According to DFT-r2SCAN, CsRb$_2$ZnF$_6$ (P2$_1$/c) has a μ_Zn of 0.27 μ_B.